CoCp(CO)2 adsorbed on GaN(0001), with OH on three in four of the top Ga atoms and H2O on the rest, coverage 0.95 per nm², intact; ωB97M-V//r2SCAN+rVV10 (remark: not checked against measurements; the slab has an unscreened polarization field; the surface is metastable, as it has a lower form); Ead (negative values indicate attraction to the surface): -0.61 eV
NO adsorbed on Al/Ru-terminated RuAl(110); rev-vdW-DF2 (remark: this method missed its lab check); adsorption energy, with more negative values meaning stronger binding: -2.85 eV; formation energy (gas-phase references: NH3, H2O, H2): 1.36 eV
CH3OH* on Mo(110) at an EtCp precoverage of 2.3 nm⁻², 1.75 nm² cell; optB88-vdW//rev-vdW-DF2 (remark: the same calculation in rev-vdW-DF2 missed its lab check on clean surfaces); adsorption energy, with more negative values meaning stronger binding: -0.56 eV
CH4 adsorbate on the Al3Sc(111) slab with mixed Al–Sc termination and a pre-existing adlayer of 8.6 CH3 units per nm², 1.16 nm² cell; rev-vdW-DF2 (remark: this method missed its lab check on clean surfaces); adsorption energy, with more negative values meaning stronger binding: -0.17 eV; change in adsorption energy relative to the clean surface (positive = weaker binding): 0.02 eV
RuCp2 adsorbed on amorphous Si3N4 with 4.3 F and 4.3 NH per nm², coverage 0.86 per nm², intact; HSE06-D3//r2SCAN+rVV10 (remark: not checked against measurements; one small patch, and a learned potential made the glass; the surface is metastable, as it has a lower form); Ead (negative values indicate attraction to the surface): -0.75 eV
HCOOH on Rh(111) with 1.9 preadsorbed MeCp ligands per nm², 1.57 nm² cell; optB88-vdW//rev-vdW-DF2 (remark: the same calculation in rev-vdW-DF2 missed its lab check on clean surfaces); adsorption energy, with more negative values meaning stronger binding: -0.69 eV
Ti(CH3)Cl3 adsorbed on Al-terminated γ-TiAl(110) precovered with 3.7 CH3CH(CH2)CH3 per nm², 1.37 nm² cell; r2SCAN+rVV10//rev-vdW-DF2 (remark: the same calculation in rev-vdW-DF2 missed its lab check on clean surfaces; the layer rearranges into a higher form than its reference, and a lower one may exist; may include a further rebuilding of the surface; the slab's lower magnetic state isn't used); adsorption energy, with more negative values meaning stronger binding: -0.58 eV; change in adsorption energy relative to the clean surface (positive = weaker binding): 1.92 eV
Co(Me-amd)2 adsorbed on Si-terminated CoSi2(111) precovered with 2.7 N(CH3)2 per nm², 1.49 nm² cell, Me-amd: N,N'-dimethylacetamidinate; RPBE//rev-vdW-DF2 (remark: the same calculation in rev-vdW-DF2 missed its lab check on clean surfaces; an adsorbed state may be short-lived); adsorption energy, with more negative values meaning stronger binding: 0.48 eV; change in adsorption energy relative to the clean surface (positive = weaker binding): 2.27 eV
Pt(CH3)2(CO)2 adsorbed on Si-terminated PtSi(011) (axes b < a < c) precovered with 3.8 N(CH3)2 per nm², 1.58 nm² cell; RPBE//rev-vdW-DF2 (remark: the same calculation in rev-vdW-DF2 missed its lab check on clean surfaces); adsorption energy, with more negative values meaning stronger binding: 1.46 eV
CH3CH(CH3)OH on the Ru(0001) surface at a trimethylenemethane precoverage of 2.9 nm⁻², 1.02 nm² cell, tmm: trimethylenemethane; rev-vdW-DF2 (remark: this method missed its lab check on clean surfaces); adsorption energy, with more negative values meaning stronger binding: -0.34 eV
AsH3 adsorbed on bare AlN(10-10), coverage 1.08 per nm², intact; HSE06-D3//r2SCAN+rVV10 (remark: not checked against measurements; at best metastable, as a reacted form is lower in r2SCAN+rVV10); Ead (negative values indicate attraction to the surface): -1.14 eV
AlCl3 adsorbed on Al/Ni-terminated NiAl(110) precovered with 3.2 PF3 per nm², 0.94 nm² cell; optB88-vdW//rev-vdW-DF2 (remark: the same calculation in rev-vdW-DF2 missed its lab check on clean surfaces); adsorption energy, with more negative values meaning stronger binding: -1.41 eV; change in adsorption energy relative to the clean surface (positive = weaker binding): 0.32 eV
Sn(NMe2)4 adsorbed on fluorinated bixbyite In2O3(111), with 3.4 bridging F per nm², coverage 0.56 per nm², intact; HSE06-D3//r2SCAN+rVV10 (remark: not checked against measurements; a bond of the surface opens); Ead (negative values indicate attraction to the surface): -2.82 eV
(CH3)2NNH2/Co(0001); rev-vdW-DF2 (remark: this method missed its lab check); adsorption energy, with more negative values meaning stronger binding: -1.32 eV; formation energy (gas-phase references: CH4, NH3, H2): 2.08 eV
Si2H6 adsorbed on Ru/Si-terminated CsCl-type RuSi(110) precovered with 2.1 tmm per nm², 0.97 nm² cell, tmm: trimethylenemethane; r2SCAN+rVV10//rev-vdW-DF2 (remark: the same calculation in rev-vdW-DF2 missed its lab check on clean surfaces; an adsorbate has partly split; it may split as it lands); adsorption energy, with more negative values meaning stronger binding: -2.91 eV; change in adsorption energy relative to the clean surface (positive = weaker binding): 0.23 eV
SiMe3Cl adsorbed on a free monolayer of MoSe2, coverage 0.66 per nm², intact; RPBE-D3//r2SCAN+rVV10 (remark: not checked against measurements); Ead (negative values indicate attraction to the surface): -0.45 eV